[ωB97M-V//r2SCAN+rVV10] amorphous Al₂O₃ with 7.2×10¹⁴ F atoms/cm², reaction Al* + 3 F* + H(Me2amd)(g) → Al vacancy + AlF2(Me2amd)(g) + HF(g) (Me2amd = N,N'-dimethylacetamidinate) at a top Al atom (originally bonded to 2 O and 2 F), surface area of 1.11 nm² per cell (remark: r2SCAN+rVV10 missed its lab check on which materials etch; one patch of a glass that a learned potential made; the surface is metastable, as it has a lower form): overall reaction energy per atom removed = 2.76 eV
[rev-vdW-DF2] SiH₂I* → SiH₂* + I* on the Si-terminated (101̄1) surface of hexagonal MoSi₂ (remark: not checked against measurements; the surface itself rearranges): reaction energy (each species adsorbed separately) = -0.62 eV
[r2SCAN] hcp Ru(0001)–hcp Ru(0001) contact with a rock-salt TiC(001) interlayer 4 atomic layers thick, bottom-up layer order, 15:10:15 surface meshes in the common cell, largest strain 1.8%, in-plane misorientation of close-packed rows 4° between layers 1 and 2 and 4° between layers 2 and 3 (remark: an idealized interface): net Bader charge per area of the lower Ru = 0.3 e/nm², net Bader charge per area of the TiC = -0.7 e/nm², net Bader charge per area of the upper Ru = 0.3 e/nm²
[rev-vdW-DF2//r2SCAN+rVV10] α-cristobalite SiO₂(101) with single silanols (one OH per surface Si) at 4.9 per nm², reaction O-H* + Ir(EtCp)(cod) → O-Ir(cod)* + EtCpH (first ligand exchange; cod = 1,5-cyclooctadiene), A = 1.63 nm² per surface cell (remark: r2SCAN+rVV10 missed its lab check on barriers; the saddle may be that of another motion): activation barrier (from the adsorbed state) = 1.38 eV, transition-state energy (relative to the separated reactants) = 0.58 eV, reverse barrier (from the adsorbed products) = 0.55 eV, overall barrier (largest rise from any state to a later one, desorption included) = 2.28 eV